* KSc₂F₇ [Cmmm]: r2SCAN+rVV10 theoretical minimum vertical gap between the valence and conduction bands 6.63 eV
* Cu film deposited at 0.05 ML/s on the Pd(100) substrate held at 310 K: VASP (PBE) activation barrier for downward interlayer transport 0.515 eV, decimal logarithm of the island density per square centimetre 13.25, exposed seed area fraction after 1 ML of deposition 5.96 %, fraction of atoms intermixed into the seed by exchange 0.0 %